Simulation summary

| formula | system | method | remark | result |
|---|---|---|---|---|
| a-Ta3N5 | reaction Ta-N + H2 → Ta-H + H-N of one molecule with one Ta-N bond, one typical site: 2.01 Å bond, attacked Ta with 6 N neighbors, leaving N with 4 Ta neighbors, angles to the bond 87°, 94° and 152° | r²SCAN+rVV10 | a learned potential made the glass; the attacked bond doesn't fully break | ZPE of the transition state minus that of the free gas and the empty glass 0.12 eV |
| pristine Ti(0001) surface | reaction ZnEt2 → ZnEt* + Et* (dissociative adsorption), lateral cell area of 1.19 nm² | r²SCAN+rVV10 | r2SCAN+rVV10's magnetism here may be an artefact | zero-point energy correction to the transition-state energy relative to the separated reactants -0.12 eV; ZPE correction to the reaction energy, separated reactants → product -0.06 eV |
| a-SnO2 | reaction Sn-O + NH3 → Sn-NH2 + H-O of one molecule with one Sn-O bond, scission of one 2.04 Å bond chosen for its low-energy product, with 6 O around the attacked tin and 2 Sn subtending 141° at the leaving oxygen | r²SCAN+rVV10 | a learned potential made the glass; other bonds change too; rough, as the saddle's unstable mode wasn't resolved | ZPE of the transition state minus that of the free gas and the empty glass 0.09 eV |
| BPSG with an atomic ratio B:P:Si = 3:2:14 (modeled as Si28B6P4O75) | reaction P=O + HCl → P(Cl)-OH of one molecule with one P=O bond, for one 1.45 Å P=O bond chosen for a low-energy transition state, attacked P bonded to 4 O, double-bonded O to 1 P | r²SCAN+rVV10 | the glass is a bond-switching model; the highest of 2 saddles | ZPE of the transition state minus that of the free gas and the empty glass 0.14 eV |